[PET-MAD-S 1.6 (machine-learned potential)] Cs1 K3(110) surface in P4/mmm, no. 123, 11.3 Å slab: surface energy γ = 0.1 J m⁻²